First-principles data

Calculations on a (010)-oriented surface of orthorhombic Gd2Ni2O5 (space group Ima2, No. 46) with r2SCAN+U yield a VBM depth below vacuum of 5.37 eV.
Calculations on a (110)-oriented surface of schafarzikite-type MgSb2O4 with DFT (r2SCAN) yield a VBM depth below vacuum of 6.26 eV.
Calculations on a (100)-oriented surface of monoclinic In2GeSe4 (space group C2/m, No. 12) with r2SCAN+rVV10 yield a VBM depth below vacuum of 5.21 eV.
With r2SCAN+rVV10, we obtain for a (0001)-oriented surface of rhombohedral TlNdS2 (space group R-3m, No. 166) (remark: 4f levels left out) a VBM depth below vacuum of 4.61 eV.
Calculations on a (001)-oriented surface of monoclinic Li2Cu4S3 (space group C2/m, No. 12) with DFT (r2SCAN) yield a VBM depth below vacuum of 4.52 eV.
With r2SCAN+U, we obtain for a (100)-oriented surface of spinel ZnGa2O4 a VBM depth below vacuum of 6.34 eV.
Calculations on a (102)-oriented surface of tetragonal HgBeS2 (space group I-42d, No. 122) with DFT (r2SCAN) yield a VBM depth below vacuum of 6.32 eV.
With DFT (r2SCAN), we obtain for a (001)-oriented surface of monoclinic Ba5Ru2O9(O2) (space group C2/c, No. 15) a VBM depth below vacuum of 2.86 eV.
Calculations on a (011)-oriented surface of triclinic Na2PbO2 (space group P-1, No. 2) with r2SCAN+rVV10 yield a VBM depth below vacuum of 4.25 eV.
Calculations on a (010)-oriented surface of monoclinic CuCdAlTe3 (space group Cm, No. 8) with DFT (r2SCAN) yield a VBM depth below vacuum of 5.07 eV.
With r2SCAN+rVV10, we obtain for a (0001)-oriented surface of trigonal FeZrCl6 (space group P-31c, No. 163) a VBM depth below vacuum of 6.00 eV.
Calculations on a (111)-oriented surface of spiroffite-type Co2Te3O8 with DFT (r2SCAN) yield a VBM depth below vacuum of 4.86 eV.
Calculations on a (0001)-oriented surface of rhombohedral GaCrO3 (space group R-3, No. 148) with DFT (r2SCAN) yield a VBM depth below vacuum of 5.34 eV.
With r2SCAN+rVV10, we obtain for a (100)-oriented surface of defect chalcopyrite ZnIn2Se4 a VBM depth below vacuum of 6.08 eV.
With DFT (r2SCAN), we obtain for the (001) surface of MgMn5O8 (space group I-4m2) a VBM depth below vacuum of 4.38 eV.
With r2SCAN+rVV10, we obtain for a (001)-oriented surface of tetragonal RbCaAs (space group P4/nmm, No. 129) a VBM depth below vacuum of 2.41 eV.
With DFT (r2SCAN), we obtain for a (210)-oriented surface of Zn2SiO4 phase III a VBM depth below vacuum of 7.30 eV.
With r2SCAN+D4, we obtain for a (011)-oriented surface of monoclinic PtC8S4F12 (space group P21/c, No. 14) a VBM depth below vacuum of 7.02 eV.
Calculations on a (100)-oriented surface of orthorhombic MgS2O7 (space group P212121, No. 19) with DFT (r2SCAN) yield a VBM depth below vacuum of 8.71 eV.
With DFT (r2SCAN), we obtain for a (010)-oriented surface of wolframite InTaO4 (space group P2/c, No. 13) a VBM depth below vacuum of 7.31 eV.
Calculations on a (001)-oriented surface of tetragonal NbF4 (space group I4/mmm, No. 139) with DFT (r2SCAN) yield a VBM depth below vacuum of 6.20 eV.
With r2SCAN+rVV10, we obtain for a (210)-oriented surface of orthorhombic LiCaBi (space group Pnma, No. 62) a VBM depth below vacuum of 4.22 eV.
Calculations on a (10-1)-oriented surface of β-Gd2B4O9 with DFT (r2SCAN) yield a VBM depth below vacuum of 7.23 eV.
With r2SCAN+rVV10, we obtain for a (001)-oriented surface of tetragonal Ba3Fe2O6 (space group I4/mmm, No. 139) a VBM depth below vacuum of 3.28 eV.